Simulation summary

Task: estimate the GGA-PBEsol result for neutral antimony on the silver site (SbAg) (6-fold site) in trigonal LaAg3Sb2 (space group No. 164) (36-atom cell, from the pure elements).
Answer: defect formation enthalpy ΔHf 1.38 eV

Q: What does N12 give for a neutral Sr vacancy (next to 4 S and 2 Se) in Sr5SSe4 (space group I4/mmm) (30-atom cell) (remark: doubtful: the moment doesn't fit the electron count, so bands are partly filled on this k-mesh)?
A: The net μ_spin per cell is 1.387 μB and the largest local spin magnetic moment μ_spin is 0.403 μB.

Q: What does HSE06 give for the (11-20) surface of BiSF (space group P63mc) (8.1 Å film)?
A: The computed band gap is 2.88 eV.

Task: estimate the HISS result for tetragonal NbNiSi2 (space group No. 129).
Answer: density of states within about 0.2 eV of the Fermi energy 0.244 states/eV per atom, spin polarization near EF -14.69 % and largest local spin magnetic moment μ_spin 0.571 μB

Task: estimate the rVV10 result for a free-standing 2D crystal of monoclinic TaWS2Se2 (space group No. 8) (3 layers).
Answer: density of states within about 0.2 eV of the Fermi energy 0.520 states/eV per atom

Task: estimate the HSE06 result for a trigonal Ga4NP2Sb(11-20) slab (space group No. 156) (3.8 Å film).
Answer: IP 5.88 eV

Q: What does GGA-PBEsol give for an orthorhombic Ca2GeS4(001) slab (space group No. 70) (7.5 Å film)?
A: The surface energy is 0.40 J m⁻².

Task: estimate the BEEF-vdW result for neutral aluminum on the palladium site (AlPd) in tetragonal Ti2Pd2Au2InAl (space group No. 115) (32-atom cell).
Answer: density of states within about 0.4 eV of the Fermi energy 0.616 states/eV per atom

Task: estimate the r²SCAN result for a monoclinic MgY2HfO6(010) slab (space group No. 14) (8.5 Å film).
Answer: surface energy 1.54 J m⁻²

Task: estimate the GGA-PBEsol result for the (100) surface of LaPd5Al2 (space group I4/mmm) (8.3 Å film).
Answer: WF 4.09 eV

Q: What does WC give for a tetragonal PtIn4(101) slab (space group No. 125) (6.4 Å film)?
A: The WF is 4.16 eV.

Task: estimate the WC result for a monoclinic Mg4CuIn(001) slab (space group No. 15) (9.9 Å film).
Answer: density of states within about 0.2 eV of the Fermi energy 0.411 states/eV per atom

Q: What does GGA-PBEsol give for an orthorhombic CoAsO4(110) slab (space group No. 74) (4.0 Å film)?
A: The EA is 6.02 eV.

Q: What does rVV10 give for a free-standing 2D crystal of monoclinic LiTlCl4 (space group No. 12) (3 layers)?
A: The IP is 8.06 eV.

Q: What does GAM give for a rhombohedral LaIrAs2(11-20) slab (space group No. 166) (8.1 Å film) (remark: doubtful: it includes the strain energy of another functional's geometry)?
A: The surface energy is 0.66 J m⁻².

Q: What does HSE06 give for a tetragonal AlBAs2(100) slab (space group No. 115) (5.5 Å film)?
A: The computed band gap is 0.00 eV.

Q: What does GGA-PBEsol give for the (100) surface of Al5P3As2 (space group C2) (13.2 Å film)?
A: The surface energy is 1.46 J m⁻².

Q: What does optB88-vdW give for a neutral interstitial copper atom (Cu(i)) in triclinic Cd10SSe5Te4 (space group No. 1) (40-atom cell)?
A: The computed ε(lowest unoccupied) − ε(highest occupied) is 0.000 eV.

Task: estimate the r2SCAN+rVV10 result for a neutral chromium-site vacancy (VCr) in monoclinic KFeCr2O8 (space group No. 12) (36-atom cell) (remark: not the ground state).
Answer: computed maximum bandgap in the neighbourhood of the Fermi energy 0.801 eV and computed ε(lowest unoccupied) − ε(highest occupied) 0.801 eV

Task: estimate the PBEsol+SOC result for selenium at the phosphorus position (SeP) (site 1 of 3) in trigonal Al2B6N5P3 (space group No. 156) (16.7% Se).
Answer: net μ_spin per cell 0.982 μB, largest local spin magnetic moment μ_spin 0.332 μB and largest single-atom μ_orb (magnitude) 0.001 μB

Task: estimate the HSE12s result for neutral yttrium on the calcium site (YCa) in orthorhombic Ca2YAu3 (space group No. 65) (24-atom cell).
Answer: density of states within about 0.4 eV of the Fermi energy 0.522 states/eV per atom

Q: What does vdW-DF2 give for Bi2Sb2As3P (space group Cm) (remark: doubtful: it includes the strain energy of another functional's geometry)?
A: The heat of formation is 0.13 eV atom⁻¹.

Task: estimate the MS1 result for the (010) surface of Ag2TeS2Se (space group Cmc21) (12.6 Å film).
Answer: IP 5.63 eV

Task: estimate the HSE06 result for selenium at the bromine position (SeBr) (4-fold site) in triclinic RbBr2Cl (space group No. 2) (1 in 12) (remark: doubtful).
Answer: computed maximum bandgap in the neighbourhood of the Fermi energy 1.782 eV